Relaxed structures from a DFT study of Sb on Ir's site at the 1/2⟨110⟩ edge dislocation in Ir (Fm-3m)

They can include metastable forms and reference structures, such as a clean host or a free molecule. Learned potentials proposed many of the starting structures, and made any amorphous part.

The defect in the dipole's cell (Ir743Sb), relaxed in PBEsol with the first 506 atoms held:
744
Lattice="42.242 0 0 0.0701 26.5451 2.3458 0 0 9.383" pbc="T T T"
Ir 2.668 1.22 0.73
Ir 16.853 1.278 0.72
Ir 5.489 1.352 0.706
Ir 8.315 1.439 0.677
Ir 11.181 1.449 0.669
Ir 14.026 1.4 0.69
Ir 28.224 7.383 0.734
Ir 30.926 7.353 0.733
Ir 33.63 7.372 0.733
Ir 36.332 7.435 0.734
Ir 25.526 7.457 0.736
Ir 39.026 7.532 0.736
Ir 22.84 7.565 0.741
Ir 41.702 7.654 0.747
Ir 39.303 0.955 0.769
Ir 42.103 1.085 0.75
Ir 20.177 7.7 0.76
Ir 2.107 7.796 0.775
Ir 17.555 7.863 0.803
Ir 4.707 7.96 0.83
Ir 7.276 8.044 0.896
Ir 9.841 8.022 0.949
Ir 12.414 8.031 0.931
Ir 14.977 8.009 0.867
Ir 6.8 3.602 1.431
Ir 9.733 3.622 1.377
Ir 12.665 3.618 1.392
Ir 37.836 3.08 1.538
Ir 21.181 3.238 1.515
Ir 40.616 3.198 1.523
Ir 1.162 3.329 1.503
Ir 18.383 3.382 1.49
Ir 3.962 3.468 1.474
Ir 15.565 3.534 1.456
Ir 26.924 9.634 1.507
Ir 29.598 9.582 1.502
Ir 32.273 9.576 1.502
Ir 34.949 9.616 1.505
Ir 24.257 9.728 1.515
Ir 37.622 9.698 1.511
Ir 40.283 9.813 1.522
Ir 0.686 9.95 1.541
Ir 21.604 9.854 1.529
Ir 40.096 16.521 1.542
Ir 35.063 2.984 1.55
Ir 18.97 10.005 1.554
Ir 3.313 10.1 1.57
Ir 5.931 10.223 1.606
Ir 13.737 10.248 1.623
Ir 16.351 10.158 1.589
Ir 8.541 10.271 1.633
Ir 11.137 10.272 1.638
Ir 0.492 16.664 1.564
Ir 3.149 16.787 1.577
Ir 16.514 16.827 1.579
Ir 5.818 16.881 1.584
Ir 8.494 16.936 1.588
Ir 11.169 16.945 1.59
Ir 13.844 16.908 1.586
Ir 8.284 5.759 2.011
Ir 11.192 5.761 1.983
Ir 14.15 5.728 2.069
Ir 17.116 5.632 2.23
Ir 5.264 5.703 2.182
Ir 30.916 5.138 2.314
Ir 25.435 5.249 2.306
Ir 28.178 5.171 2.312
Ir 33.652 5.159 2.313
Ir 36.393 5.227 2.308
Ir 39.138 5.327 2.3
Ir 22.684 5.359 2.296
Ir 41.892 5.447 2.288
Ir 19.923 5.49 2.277
Ir 2.424 5.579 2.26
Ir 36.253 11.873 2.282
Ir 38.904 11.98 2.296
Ir 41.544 12.115 2.315
Ir 20.355 12.164 2.323
Ir 1.937 12.261 2.339
Ir 38.68 18.671 2.3
Ir 41.312 18.822 2.337
Ir 40.864 25.39 2.347
Ir 1.424 25.523 2.329
Ir 4.221 25.648 2.309
Ir 18.241 25.573 2.321
Ir 7.017 25.749 2.291
Ir 15.44 25.696 2.301
Ir 9.823 25.798 2.282
Ir 12.638 25.779 2.285
Ir 17.726 12.317 2.352
Ir 4.569 12.395 2.368
Ir 15.094 12.433 2.383
Ir 7.204 12.476 2.398
Ir 9.835 12.503 2.415
Ir 12.462 12.49 2.409
Ir 1.739 18.95 2.353
Ir 4.428 19.056 2.357
Ir 7.128 19.131 2.358
Ir 15.235 19.091 2.356
Ir 9.832 19.166 2.358
Ir 12.534 19.152 2.358
Ir 38.052 25.254 2.368
Ir 6.901 1.404 3.036
Ir 12.611 1.437 3.022
Ir 9.741 1.451 3.015
Ir 37.904 0.892 3.124
Ir 40.702 1.019 3.105
Ir 1.263 1.153 3.086
Ir 18.266 1.205 3.077
Ir 4.078 1.289 3.065
Ir 15.44 1.345 3.052
Ir 26.874 7.415 3.08
Ir 29.575 7.362 3.079
Ir 32.278 7.357 3.079
Ir 34.981 7.399 3.079
Ir 24.181 7.507 3.083
Ir 37.68 7.48 3.08
Ir 21.505 7.63 3.094
Ir 40.367 7.59 3.086
Ir 0.788 7.722 3.104
Ir 18.86 7.777 3.123
Ir 3.413 7.877 3.145
Ir 37.529 14.145 3.074
Ir 40.161 14.284 3.102
Ir 0.554 14.429 3.126
Ir 19.109 14.479 3.132
Ir 3.196 14.561 3.144
Ir 16.465 14.604 3.149
Ir 0.226 21.094 3.146
Ir 2.979 21.211 3.135
Ir 5.723 21.307 3.128
Ir 13.938 21.339 3.125
Ir 16.682 21.254 3.132
Ir 8.463 21.368 3.123
Ir 11.2 21.38 3.123
Ir 16.264 7.949 3.179
Ir 5.994 8.019 3.209
Ir 13.695 8.034 3.247
Ir 5.849 14.661 3.157
Ir 8.505 14.715 3.168
Ir 11.159 14.723 3.171
Ir 13.813 14.687 3.163
Ir 39.701 20.963 3.17
Ir 8.557 8.041 3.273
Ir 11.129 8.018 3.297
Ir 8.262 3.624 3.741
Ir 11.193 3.619 3.722
Ir 19.783 3.308 3.849
Ir 2.56 3.398 3.836
Ir 5.374 3.54 3.803
Ir 16.979 3.456 3.82
Ir 14.134 3.597 3.773
Ir 28.261 9.602 3.85
Ir 30.936 9.573 3.847
Ir 33.611 9.59 3.849
Ir 36.449 3.028 3.89
Ir 39.225 3.137 3.877
Ir 42.009 3.262 3.859
Ir 25.59 9.676 3.856
Ir 36.286 9.652 3.853
Ir 22.928 9.787 3.867
Ir 38.954 9.752 3.861
Ir 20.285 9.927 3.886
Ir 41.608 9.879 3.876
Ir 2.001 10.024 3.9
Ir 17.659 10.085 3.916
Ir 4.623 10.17 3.934
Ir 38.783 16.446 3.872
Ir 41.413 16.594 3.9
Ir 1.818 16.728 3.917
Ir 4.482 16.838 3.927
Ir 17.845 16.773 3.92
Ir 7.156 16.914 3.933
Ir 9.832 16.946 3.935
Ir 12.507 16.933 3.934
Ir 15.18 16.873 3.929
Ir 40.962 23.214 3.93
Ir 1.507 23.342 3.911
Ir 4.286 23.459 3.897
Ir 7.058 23.548 3.886
Ir 15.374 23.501 3.892
Ir 9.83 23.593 3.882
Ir 12.601 23.575 3.884
Ir 15.043 10.213 3.953
Ir 7.238 10.257 3.968
Ir 9.84 10.274 3.984
Ir 12.435 10.265 3.979
Ir 9.744 5.763 4.33
Ir 6.777 5.737 4.43
Ir 12.648 5.752 4.35
Ir 15.676 5.691 4.517
Ir 24.061 5.301 4.647
Ir 37.765 5.274 4.65
Ir 21.305 5.423 4.634
Ir 40.514 5.385 4.641
Ir 1.031 5.513 4.623
Ir 3.833 5.646 4.58
Ir 18.526 5.561 4.604
Ir 34.925 11.836 4.621
Ir 37.58 11.921 4.634
Ir 5.619 25.703 4.646
Ir 14.04 25.745 4.637
Ir 8.418 25.781 4.63
Ir 11.232 25.798 4.628
Ir 29.547 5.148 4.66
Ir 32.284 5.142 4.66
Ir 26.807 5.205 4.655
Ir 35.022 5.188 4.657
Ir 40.225 12.045 4.651
Ir 0.62 12.187 4.672
Ir 19.04 12.241 4.683
Ir 3.253 12.332 4.699
Ir 5.886 12.443 4.729
Ir 16.41 12.382 4.713
Ir 13.778 12.468 4.744
Ir 39.99 18.75 4.668
Ir 0.401 18.888 4.692
Ir 3.081 19.006 4.701
Ir 16.582 19.046 4.701
Ir 5.777 19.098 4.703
Ir 13.885 19.127 4.703
Ir 8.48 19.154 4.704
Ir 11.183 19.165 4.704
Ir 39.46 25.323 4.703
Ir 42.266 25.457 4.684
Ir 2.823 25.587 4.665
Ir 16.84 25.638 4.656
Ir 8.52 12.495 4.755
Ir 11.148 12.501 4.761
Ir 42.103 1.085 5.442
Ir 2.668 1.22 5.422
Ir 16.853 1.279 5.411
Ir 5.489 1.353 5.398
Ir 8.315 1.439 5.369
Ir 11.181 1.449 5.36
Ir 14.027 1.4 5.381
Ir 28.224 7.383 5.425
Ir 30.926 7.353 5.424
Ir 33.63 7.372 5.425
Ir 36.332 7.435 5.425
Ir 25.526 7.457 5.427
Ir 39.026 7.532 5.428
Ir 22.84 7.565 5.433
Ir 41.702 7.653 5.439
Ir 38.845 14.211 5.434
Ir 39.303 0.955 5.46
Ir 20.177 7.7 5.451
Ir 2.107 7.796 5.467
Ir 17.555 7.863 5.494
Ir 4.706 7.96 5.521
Ir 41.478 14.357 5.46
Ir 1.874 14.498 5.481
Ir 17.789 14.546 5.487
Ir 4.521 14.617 5.497
Ir 7.177 14.694 5.509
Ir 9.832 14.725 5.517
Ir 12.485 14.711 5.514
Ir 15.139 14.652 5.502
Ir 41.089 21.03 5.501
Ir 1.604 21.155 5.486
Ir 4.352 21.263 5.477
Ir 7.094 21.343 5.471
Ir 15.309 21.3 5.474
Ir 9.832 21.38 5.468
Ir 12.568 21.366 5.469
Ir 7.276 8.044 5.588
Ir 9.841 8.022 5.641
Ir 12.414 8.031 5.622
Ir 14.977 8.009 5.559
Ir 15.564 3.534 6.148
Ir 6.8 3.602 6.122
Ir 9.733 3.622 6.068
Ir 12.665 3.618 6.084
Ir 35.063 2.984 6.241
Ir 37.836 3.08 6.229
Ir 21.181 3.238 6.207
Ir 40.616 3.198 6.214
Ir 1.162 3.329 6.194
Ir 18.384 3.381 6.181
Ir 3.962 3.468 6.166
Ir 26.924 9.634 6.198
Ir 29.598 9.582 6.194
Ir 32.273 9.576 6.193
Ir 34.949 9.616 6.197
Ir 24.257 9.728 6.206
Ir 37.622 9.698 6.203
Ir 40.283 9.813 6.213
Ir 0.686 9.95 6.232
Ir 21.604 9.854 6.221
Ir 18.97 10.005 6.245
Ir 40.096 16.521 6.234
Ir 2.897 23.403 6.249
Ir 16.763 23.449 6.244
Ir 5.673 23.508 6.236
Ir 13.988 23.544 6.232
Ir 8.444 23.577 6.229
Ir 11.215 23.592 6.228
Ir 3.313 10.1 6.262
Ir 5.931 10.223 6.298
Ir 13.737 10.248 6.314
Ir 16.351 10.158 6.28
Ir 8.541 10.271 6.324
Ir 11.137 10.272 6.33
Ir 0.492 16.664 6.256
Ir 3.149 16.787 6.269
Ir 16.514 16.827 6.271
Ir 5.818 16.881 6.276
Ir 8.494 16.936 6.28
Ir 11.169 16.945 6.281
Ir 13.844 16.908 6.277
Ir 39.565 23.145 6.288
Ir 0.115 23.28 6.266
Ir 8.284 5.759 6.702
Ir 11.192 5.761 6.675
Ir 14.15 5.728 6.76
Ir 17.116 5.632 6.922
Ir 5.264 5.703 6.873
Ir 30.916 5.138 7.006
Ir 25.435 5.249 6.998
Ir 28.178 5.17 7.004
Ir 33.652 5.159 7.005
Ir 36.393 5.227 7
Ir 39.138 5.327 6.992
Ir 22.684 5.359 6.987
Ir 41.892 5.447 6.98
Ir 19.923 5.49 6.968
Ir 2.424 5.579 6.952
Ir 36.253 11.873 6.973
Ir 38.904 11.98 6.988
Ir 41.544 12.115 7.006
Ir 20.355 12.164 7.015
Ir 1.936 12.261 7.031
Ir 17.726 12.317 7.043
Ir 38.68 18.671 6.992
Ir 41.312 18.822 7.029
Ir 1.739 18.95 7.044
Ir 4.428 19.056 7.048
Ir 7.128 19.131 7.049
Ir 15.235 19.091 7.048
Ir 9.832 19.166 7.05
Ir 12.534 19.152 7.049
Ir 40.864 25.39 7.039
Ir 1.424 25.523 7.02
Ir 4.221 25.648 7.001
Ir 18.241 25.573 7.013
Ir 7.017 25.749 6.983
Ir 15.441 25.696 6.992
Ir 9.823 25.798 6.973
Ir 12.638 25.779 6.977
Ir 4.569 12.395 7.059
Ir 15.094 12.433 7.075
Ir 7.204 12.476 7.089
Ir 9.835 12.503 7.106
Ir 12.462 12.49 7.101
Ir 38.052 25.254 7.06
Ir 15.44 1.345 7.743
Ir 6.901 1.405 7.728
Ir 12.611 1.437 7.714
Ir 9.741 1.451 7.706
Ir 37.904 0.892 7.816
Ir 40.702 1.019 7.797
Ir 1.264 1.153 7.778
Ir 18.266 1.205 7.769
Ir 4.078 1.289 7.756
Ir 26.874 7.415 7.772
Ir 29.575 7.362 7.77
Ir 32.278 7.357 7.77
Ir 34.981 7.399 7.771
Ir 24.181 7.507 7.775
Ir 37.68 7.48 7.772
Ir 21.505 7.63 7.786
Ir 40.367 7.59 7.777
Ir 0.788 7.722 7.796
Ir 18.86 7.777 7.815
Ir 3.413 7.877 7.837
Ir 37.529 14.145 7.766
Ir 40.161 14.284 7.794
Ir 0.554 14.429 7.817
Ir 19.109 14.479 7.824
Ir 3.196 14.561 7.835
Ir 16.465 14.604 7.841
Ir 5.849 14.661 7.849
Ir 0.226 21.094 7.838
Ir 2.979 21.211 7.827
Ir 5.723 21.307 7.819
Ir 13.938 21.339 7.817
Ir 16.682 21.254 7.824
Ir 8.463 21.368 7.815
Ir 11.2 21.38 7.814
Ir 16.264 7.949 7.87
Ir 5.994 8.019 7.9
Ir 13.695 8.034 7.938
Ir 8.505 14.715 7.86
Ir 11.159 14.723 7.863
Ir 13.813 14.687 7.855
Ir 39.701 20.963 7.862
Ir 8.558 8.041 7.964
Ir 11.129 8.018 7.988
Ir 8.262 3.625 8.433
Ir 11.194 3.619 8.413
Ir 19.783 3.308 8.541
Ir 2.56 3.398 8.527
Ir 5.374 3.54 8.494
Ir 16.979 3.456 8.511
Ir 14.134 3.597 8.465
Ir 28.261 9.602 8.542
Ir 30.935 9.573 8.539
Ir 33.611 9.59 8.54
Ir 25.59 9.676 8.547
Ir 36.286 9.652 8.545
Ir 36.449 3.028 8.582
Ir 39.225 3.137 8.568
Ir 42.009 3.262 8.551
Ir 22.928 9.787 8.558
Ir 38.954 9.752 8.553
Ir 20.285 9.927 8.577
Ir 41.608 9.879 8.567
Ir 2.001 10.024 8.591
Ir 17.659 10.085 8.608
Ir 4.623 10.17 8.625
Ir 15.043 10.213 8.644
Ir 38.783 16.446 8.564
Ir 41.413 16.594 8.592
Ir 1.818 16.728 8.609
Ir 4.482 16.838 8.619
Ir 17.845 16.773 8.612
Ir 7.156 16.914 8.624
Ir 9.832 16.946 8.627
Ir 12.507 16.933 8.625
Ir 15.18 16.873 8.62
Ir 40.962 23.214 8.622
Ir 1.507 23.342 8.603
Ir 4.286 23.459 8.588
Ir 7.058 23.548 8.577
Ir 15.374 23.501 8.583
Ir 9.83 23.593 8.574
Ir 12.601 23.575 8.575
Ir 7.238 10.257 8.659
Ir 9.84 10.274 8.675
Ir 12.435 10.265 8.671
Ir 9.744 5.764 9.022
Ir 12.648 5.752 9.041
Ir 6.776 5.737 9.122
Ir 15.676 5.691 9.209
Ir 26.807 5.205 9.347
Ir 35.022 5.188 9.348
Ir 24.061 5.301 9.339
Ir 37.765 5.274 9.342
Ir 21.305 5.423 9.326
Ir 40.515 5.385 9.332
Ir 1.031 5.513 9.315
Ir 3.833 5.646 9.271
Ir 18.526 5.561 9.295
Ir 34.925 11.836 9.313
Ir 37.58 11.921 9.326
Ir 40.225 12.045 9.342
Ir 16.84 25.638 9.348
Ir 5.619 25.703 9.337
Ir 14.04 25.745 9.329
Ir 8.418 25.781 9.322
Ir 11.232 25.798 9.319
Ir 29.547 5.148 9.351
Ir 32.284 5.142 9.352
Ir 0.62 12.187 9.363
Ir 19.04 12.241 9.374
Ir 3.253 12.332 9.39
Ir 5.886 12.443 9.421
Ir 16.41 12.382 9.404
Ir 8.52 12.495 9.446
Ir 13.777 12.468 9.436
Ir 39.99 18.75 9.36
Ir 0.401 18.888 9.384
Ir 3.081 19.006 9.393
Ir 16.582 19.046 9.392
Ir 5.777 19.098 9.395
Ir 13.885 19.127 9.395
Ir 8.48 19.154 9.395
Ir 11.183 19.165 9.395
Ir 39.46 25.323 9.395
Ir 42.266 25.457 9.375
Ir 2.823 25.587 9.356
Ir 11.148 12.501 9.452
Ir 38.845 14.211 10.126
Ir 41.478 14.357 10.152
Ir 1.874 14.498 10.172
Ir 17.789 14.546 10.179
Ir 4.521 14.617 10.188
Ir 7.177 14.694 10.201
Ir 9.832 14.725 10.209
Ir 12.485 14.711 10.206
Ir 15.139 14.652 10.194
Ir 41.089 21.03 10.192
Ir 1.604 21.155 10.178
Ir 4.352 21.263 10.168
Ir 7.094 21.343 10.162
Ir 15.309 21.3 10.166
Ir 9.832 21.38 10.16
Ir 12.568 21.366 10.161
Ir 2.897 23.403 10.941
Ir 16.763 23.449 10.936
Ir 5.673 23.508 10.928
Ir 13.988 23.544 10.924
Ir 8.444 23.577 10.92
Ir 11.215 23.592 10.92
Ir 39.565 23.145 10.979
Ir 0.115 23.28 10.957
Ir 19.671 1.138 0.74
Ir 28.093 0.725 0.785
Ir 30.894 0.703 0.798
Ir 25.295 0.848 0.766
Ir 33.725 0.765 0.803
Ir 36.517 0.845 0.788
Ir 22.483 0.995 0.754
Ir 29.519 2.925 1.549
Ir 26.754 2.99 1.54
Ir 23.974 3.106 1.528
Ir 29.649 16.241 1.472
Ir 32.248 16.234 1.465
Ir 27.049 16.298 1.493
Ir 34.856 16.268 1.483
Ir 24.43 16.409 1.519
Ir 37.472 16.374 1.512
Ir 21.808 16.567 1.55
Ir 32.286 2.928 1.55
Ir 19.17 16.709 1.568
Ir 30.954 18.473 2.166
Ir 33.525 18.453 2.199
Ir 28.392 18.556 2.2
Ir 28.286 11.821 2.274
Ir 30.942 11.789 2.268
Ir 33.597 11.807 2.273
Ir 25.634 11.898 2.287
Ir 22.988 12.015 2.302
Ir 25.826 18.545 2.267
Ir 36.091 18.519 2.251
Ir 23.231 18.726 2.318
Ir 20.59 18.865 2.34
Ir 23.846 25.294 2.345
Ir 21.036 25.443 2.334
Ir 17.922 18.991 2.352
Ir 29.537 25.017 2.395
Ir 26.704 25.118 2.359
Ir 32.443 25.096 2.42
Ir 35.259 25.155 2.397
Ir 29.634 14.013 3.032
Ir 32.262 14.009 3.031
Ir 34.894 14.049 3.05
Ir 29.491 0.706 3.138
Ir 26.698 0.781 3.123
Ir 35.123 0.801 3.144
Ir 23.893 0.918 3.105
Ir 21.077 1.068 3.094
Ir 27.002 14.074 3.054
Ir 24.367 14.178 3.084
Ir 21.74 14.329 3.11
Ir 24.846 20.846 3.131
Ir 22.116 21.007 3.138
Ir 19.411 21.141 3.134
Ir 32.314 0.732 3.152
Ir 36.883 20.842 3.231
Ir 31.187 20.742 3.442
Ir 34.012 20.769 3.363
Sb 28.101 20.828 3.506
Ir 30.948 16.23 3.805
Ir 33.55 16.24 3.818
Ir 25.737 16.325 3.848
Ir 28.354 16.259 3.82
Ir 36.163 16.311 3.843
Ir 28.136 2.948 3.892
Ir 30.902 2.919 3.895
Ir 25.365 3.043 3.88
Ir 33.677 2.955 3.896
Ir 22.58 3.171 3.867
Ir 23.122 16.492 3.883
Ir 20.493 16.64 3.905
Ir 26.47 22.96 3.949
Ir 23.697 23.12 3.926
Ir 20.922 23.268 3.914
Ir 18.144 23.393 3.903
Ir 32.536 22.915 4.045
Ir 35.372 22.967 3.997
Ir 38.178 23.078 3.955
Ir 29.671 22.888 4.074
Ir 29.686 18.476 4.538
Ir 32.246 18.456 4.521
Ir 29.614 11.8 4.616
Ir 32.268 11.794 4.617
Ir 26.96 11.852 4.626
Ir 24.31 11.954 4.64
Ir 27.097 18.436 4.608
Ir 34.806 18.473 4.568
Ir 37.38 18.59 4.624
Ir 24.543 18.651 4.636
Ir 21.671 12.088 4.658
Ir 21.915 18.795 4.676
Ir 19.259 18.931 4.694
Ir 28.124 25.043 4.726
Ir 25.257 25.218 4.705
Ir 36.662 25.203 4.728
Ir 22.439 25.373 4.687
Ir 19.636 25.511 4.673
Ir 31.028 25.077 4.776
Ir 33.856 25.121 4.757
Ir 22.482 0.996 5.447
Ir 19.671 1.137 5.432
Ir 28.318 14.038 5.386
Ir 30.946 14.011 5.375
Ir 33.577 14.023 5.385
Ir 25.685 14.115 5.417
Ir 36.212 14.09 5.408
Ir 23.055 14.257 5.444
Ir 28.094 0.724 5.482
Ir 30.896 0.706 5.492
Ir 25.295 0.847 5.46
Ir 33.724 0.765 5.495
Ir 36.517 0.844 5.48
Ir 20.425 14.404 5.466
Ir 26.238 20.75 5.537
Ir 23.506 20.941 5.491
Ir 38.308 20.897 5.535
Ir 20.774 21.076 5.48
Ir 18.04 21.2 5.479
Ir 35.439 20.796 5.643
Ir 32.525 20.747 5.778
Ir 29.69 20.75 5.862
Ir 29.518 2.927 6.239
Ir 32.287 2.929 6.242
Ir 26.754 2.992 6.23
Ir 23.975 3.106 6.219
Ir 29.649 16.248 6.162
Ir 32.247 16.233 6.157
Ir 27.049 16.282 6.191
Ir 34.855 16.267 6.174
Ir 24.432 16.411 6.214
Ir 37.472 16.374 6.204
Ir 21.809 16.565 6.241
Ir 19.171 16.709 6.26
Ir 27.97 22.81 6.337
Ir 25.116 23.037 6.287
Ir 36.775 23.013 6.318
Ir 22.312 23.198 6.264
Ir 19.532 23.331 6.253
Ir 31.097 22.906 6.404
Ir 33.948 22.924 6.369
Ir 28.392 18.519 6.889
Ir 30.959 18.483 6.857
Ir 33.525 18.455 6.889
Ir 36.09 18.519 6.943
Ir 28.286 11.822 6.966
Ir 30.941 11.791 6.961
Ir 33.596 11.808 6.965
Ir 25.634 11.898 6.98
Ir 22.989 12.017 6.994
Ir 25.829 18.548 6.957
Ir 23.231 18.72 7.008
Ir 20.591 18.865 7.031
Ir 17.923 18.992 7.044
Ir 26.7 25.115 7.047
Ir 23.846 25.296 7.045
Ir 21.036 25.443 7.025
Ir 29.531 25.018 7.082
Ir 32.446 25.095 7.116
Ir 35.257 25.153 7.088
Ir 29.633 14.019 7.722
Ir 32.261 14.011 7.723
Ir 34.894 14.049 7.742
Ir 27.001 14.076 7.746
Ir 29.494 0.707 7.832
Ir 32.316 0.734 7.844
Ir 26.694 0.784 7.814
Ir 35.12 0.8 7.834
Ir 23.892 0.92 7.797
Ir 21.078 1.066 7.786
Ir 24.369 14.183 7.777
Ir 21.739 14.328 7.801
Ir 24.86 20.853 7.824
Ir 22.132 21.007 7.829
Ir 19.414 21.141 7.825
Ir 36.885 20.84 7.923
Ir 33.981 20.77 8.061
Ir 31.128 20.74 8.161
Ir 28.129 20.779 8.203
Ir 30.948 16.236 8.502
Ir 33.551 16.242 8.508
Ir 25.741 16.342 8.548
Ir 28.356 16.256 8.519
Ir 36.164 16.312 8.534
Ir 30.9 2.919 8.586
Ir 25.367 3.044 8.571
Ir 28.137 2.951 8.584
Ir 33.678 2.958 8.589
Ir 22.58 3.171 8.558
Ir 23.122 16.49 8.574
Ir 20.493 16.641 8.598
Ir 26.511 22.907 8.621
Ir 23.704 23.126 8.624
Ir 38.176 23.078 8.647
Ir 20.924 23.268 8.605
Ir 18.145 23.392 8.594
Ir 32.509 22.916 8.736
Ir 35.369 22.962 8.686
Ir 29.646 22.87 8.771
Ir 29.673 18.507 9.209
Ir 32.245 18.45 9.217
Ir 29.614 11.8 9.308
Ir 32.267 11.796 9.308
Ir 26.96 11.851 9.319
Ir 24.311 11.956 9.331
Ir 27.119 18.489 9.264
Ir 34.806 18.474 9.259
Ir 24.546 18.649 9.334
Ir 37.38 18.59 9.316
Ir 21.671 12.089 9.35
Ir 21.918 18.796 9.368
Ir 19.26 18.932 9.386
Ir 28.121 25.053 9.404
Ir 33.851 25.118 9.446
Ir 25.277 25.204 9.386
Ir 36.66 25.202 9.418
Ir 22.44 25.372 9.378
Ir 19.637 25.51 9.364
Ir 31 25.07 9.455
Ir 28.316 14.039 10.078
Ir 30.944 14.015 10.068
Ir 33.576 14.024 10.077
Ir 25.685 14.118 10.109
Ir 36.211 14.091 10.1
Ir 23.054 14.258 10.136
Ir 20.424 14.404 10.158
Ir 26.212 20.755 10.162
Ir 23.508 20.942 10.179
Ir 38.307 20.897 10.228
Ir 20.773 21.076 10.169
Ir 18.038 21.199 10.17
Ir 35.439 20.798 10.33
Ir 32.557 20.749 10.456
Ir 29.701 20.773 10.49
Ir 19.53 23.33 10.944
Ir 27.921 22.821 10.964
Ir 25.124 23.035 10.981
Ir 36.775 23.015 11.009
Ir 22.308 23.196 10.957
Ir 31.116 22.9 11.102
Ir 33.955 22.93 11.059
